When the reaction NiCp2* → Ni(cyclo[CCHCHCHCH])(Cp)* + H* on Ni/Si-terminated NiSi(111) precovered with 2.6 H per nm² (cell cross-section 1.54 nm^2) is calculated with harmonic transition-state theory on optB88-vdW//rev-vdW-DF2 (remark: the same calculation in rev-vdW-DF2 missed its lab check on clean surfaces' barriers; may be too fast, as any rise to the separated fragments isn't counted), the log10 k$_{fwd}$ (s⁻¹) at 200 °C is 4.8, the log10 k$_{fwd}$ (s⁻¹) at 300 °C is 6.4 and the log10 k$_{fwd}$ (s⁻¹) at 400 °C is 7.6.